First-principles data

formula & system & functional & remark & Fermi level above the 4H-SiC VBM at which charge states 0 and -1 have equal formation energy [eV] & 0/-1 charge-transition level with respect to the 4H-SiC CBM, positive below it [eV] & E(0/-1) − E_V, with E_V of amorphous SiO2 [eV] & (0/-1) charge transition level below the CBM of amorphous SiO2 [eV] & Fermi level above the 4H-SiC VBM at which charge states -1 and -2 have equal formation energy [eV] & -1/-2 charge-transition level with respect to the 4H-SiC CBM, positive below it [eV] \\
\hline
a C vacancy near the interface of SiO2 on 4H-SiC(11-20) & 5.3 Å into the 4H-SiC from interface 1, at a site bonded to 4 Si & HSE06 & one site in one model; a metastable level; this method missed its lab check & 2.82 & 0.31 & 5.21 & 2.26 & 2.77 & 0.36 \\